{"formula": "nickel cobalt fluoride (NiCo2F6)", "sg": "P42/mnm", "case": "at 300 kelvin", "xc": "r2SCAN+U", "median free path (heat carriers) [nm]": 22, "median speed (heat carriers) [km/s]": 3.0, "median lifetime (heat carriers) [ps]": 6.6}
{"formula": "RbSnIO6", "sg": "P6322", "xc": "r2SCAN", "remark": "signs depend on the cell's orientation", "Pockels coefficient (r41) [pm/V]": 0.07}
{"formula": "SrAu4Cd2", "sg": "I4/mmm", "xc": "r2SCAN", "phonon energy below which half of the resistivity at 77 K lies [meV]": 6.6}
{"formula": "ordered Mg0.5Hg0.5O", "sg": "R-3m", "case": "holes", "xc": "r2SCAN + spin-orbit coupling", "Seebeck coefficient at 300 K (doping 1e+18 per cm³) [μV/K]": 609, "Seebeck coefficient at 300 K (doping 1e+19 per cm³) [μV/K]": 413, "Seebeck coefficient at 300 K (doping 1e+20 per cm³) [μV/K]": 236, "Seebeck coefficient at 300 K (doping 1e+21 per cm³) [μV/K]": 117}